First-principles data

| Compound | Symmetry | Case | Method | Remark | Surface energy γ [J m⁻²] | experiment |
|---|---|---|---|---|---|---|
| MgCdZn2O4 | Pmn21 | (230) surface | r2SCAN | - | 1.14 | - |
| MnFeAs (10-11) surface | P-62m | - | r2SCAN | - | 0.95 | - |
| HfTi5N4 (11-2) surface | C2/m | - | r2SCAN+rVV10 | - | 2.01 | - |
| Y3AlSe6 (110) surface | Cmc21 | - | r2SCAN+rVV10 | - | 0.66 | - |
| Ti3Mo3B4 (011) surface | Amm2 | - | r2SCAN | - | 3.33 | - |
| Mg15WSi16O48 (010) surface | Cm | - | r2SCAN | - | 0.82 | - |
| NdFe5Ga7 (010) surface | Imm2 | - | r2SCAN | - | 1.35 | - |
| Ag2ZnAl (100) surface | Pmm2 | - | r2SCAN | - | 0.92 | - |
| In4Sb2S9 (201) surface | P21/m | - | r2SCAN+rVV10 | - | 0.37 | - |
| Sc4AgAlSi4 (110) surface | P4/m | - | r2SCAN | - | 1.54 | - |
| Ru3Ir (0001) surface | P63/mmc | - | r2SCAN | - | 2.83 | - |
| Ag3Sn4Se8 (010) surface | C2/m | - | r2SCAN+rVV10 | - | 0.44 | - |
| HfPtAl (11-21) surface | P-62m | - | r2SCAN | - | 1.84 | - |
| YBi3O6 (111) surface | Ia-3 | - | r2SCAN | - | 0.29 | - |
| VCr2C2 | Cmcm | (131) surface, no spin | r2SCAN+rVV10 | - | 2.81 | - |
| MnHf15O32 | P1 | (01-2) surface | r2SCAN | - | 1.49 | - |
| NdIn3Al8Sb12 | P1 | (100) surface | r2SCAN | - | 0.61 | - |
| Mn3Fe9Rh | P1 | (03-1) surface | r2SCAN | - | 2.32 | - |
| Nb2S3 (10-1) surface | P21/m | - | r2SCAN | - | 0.24 | - |
| Pr2CoGa4Si2 (001) surface | I4/mmm | spin-paired calculation | r2SCAN | - | 0.80 | - |
| Sr3Au4Al4 | I-43m | (310) surface | r2SCAN | - | 0.92 | - |
| Nd4TiSn3O14 (0001) surface | R-3m | - | r2SCAN | - | 1.32 | - |
| Pd5S8 (210) surface | F-43m | - | r2SCAN | - | 0.60 | - |
| Nb3GeN (130) surface | Cmcm | - | r2SCAN | - | 1.41 | - |
| VCr2C (130) surface | Cmcm | spin-paired calculation | r2SCAN | - | 3.14 | - |
| diamond-cubic Ge | Fd-3m | (100) surface | LDA | - | 1.10 | Ge (Fd-3m): surface energy 1.06 J/m² ({111} implied) |
| La3HfO | Pm-3m | (211) surface | r2SCAN+rVV10 | - | 1.32 | - |
| RbNaTe5 (201) surface | Cm | - | r2SCAN | perhaps lowered by a distortion | 0.18 | - |
| Hf2InGa2 (110) surface | P4/mbm | - | r2SCAN | - | 1.42 | - |
| TiMnAs2 (01-11) surface | P-3m1 | - | r2SCAN | - | 1.10 | - |
| LaNiGeH | P4/nmm | (112) surface, no spin | r2SCAN | - | 1.16 | - |
| Fe8Ga (10-11) surface | R-3 | - | r2SCAN | - | 2.35 | - |